DFT results

1. Cs8BaNi5Te10 (110) (Cm): HSE06, as a correction to r2SCAN+rVV10 (remark: from the mean of two faces 0.4 eV apart) ionisation energy by HSE06 3.29 eV, electron affinity by HSE06 at the most stable face 1.73 eV